Calculated properties

With PET-OMat-S (machine-learned potential), we obtain for Ta$_{2}$Nb$_{4}$As$_{3}$Bi$_{3}$ [Cm, monoclinic] (ε$_{biax}$ = -3% in the (100) plane) a strain energy per atom of 26.29 meV/atom and an average in-plane normal stress (+ tensile, − compressive) of -6.490 GPa.
With r2SCAN, we obtain for Ag$_{4}$WO$_{5}$ [I4/m, tetragonal] (ε$_{biax}$ = +1% in the (001) plane) a strain energy per atom of 0.702 meV/atom and an average in-plane normal stress (+ tensile, − compressive) of 1.174 GPa.
Calculations on Sn$_{5}$S$_{2}$Se$_{2}$Te [R3m, rhombohedral] (ε$_{biax}$ = -0.8% in the (10-10) plane) with GAM yield a strain energy per atom of 0.391 meV/atom and an average in-plane normal stress (+ tensile, − compressive) of -0.213 GPa.
With r2SCAN, we obtain for Al$_{4}$CO$_{4}$ [Cmc2$_{1}$, orthorhombic] (uniaxial [001] strain of +1.5%, laterally clamped) a strain energy per atom of 1.727 meV/atom and an axial stress under uniaxial loading (tensile positive) of 3.289 GPa.
With MACE-MPA-0 (machine-learned potential), we obtain for Cd$_{2}$Hg$_{3}$S$_{2}$Se$_{3}$ [Cm, monoclinic] (-3.6% biaxial strain in (100), no Poisson relaxation) a strain energy per atom of 24.37 meV/atom and an average in-plane normal stress (+ tensile, − compressive) of -4.026 GPa.
With MEAM (force field), we obtain for PtCu$_{3}$ [Pmm2, orthorhombic] (-1% uniaxial strain parallel to [010]) (remark: doubtful: it relaxed to a cell whose proportions differ from the given one's by over 8%) a strain energy per atom of 0.685 meV/atom and an axial stress under uniaxial loading (tensile positive) of -1.705 GPa.
Calculations on Co$_{2}$Ni$_{3}$Cu$_{2}$Al$_{7}$ [Amm2, orthorhombic] (ε$_{biax}$ = -1% in the (010) plane) with MACE-MPA-0 (machine-learned potential) yield a strain energy per atom of 2.573 meV/atom and an average in-plane normal stress (+ tensile, − compressive) of -3.486 GPa.
Calculations on monoclinic HfO2 [P21/c] (-0.75% biaxial strain in the (001) plane) with PBEsol yield a strain energy per atom of 1.893 meV/atom and an average in-plane normal stress (+ tensile, − compressive) of -3.356 GPa.
With r2SCAN, we obtain for ordered Si$_{0.5}$Ge$_{0.25}$Sn$_{0.25}$ [P2/m, monoclinic] (ε$_{biax}$ = +0.5% in the (010) plane) a strain energy per atom of 0.508 meV/atom and an average in-plane normal stress (+ tensile, − compressive) of 0.690 GPa.
Calculations on V$_{2}$CrSi$_{6}$ [C222, orthorhombic] (ε$_{biax}$ = +2% in the (100) plane) with r2SCAN (remark: doubtful) yield a strain energy per atom of 14.23 meV/atom.
With PBEsol, we obtain for La$_{6}$UO$_{12}$ [R-3, rhombohedral] (+1.5% biaxial strain in (0001), no Poisson relaxation) a strain energy per atom of 6.789 meV/atom and an average in-plane normal stress (+ tensile, − compressive) of 4.284 GPa.
With PBEsol, we obtain for CsSnBr$_{3}$ [P4/mbm, tetragonal] (ε$_{biax}$ = +1.5% in the (001) plane) a strain energy per atom of 1.928 meV/atom and an average in-plane normal stress (+ tensile, − compressive) of 0.568 GPa.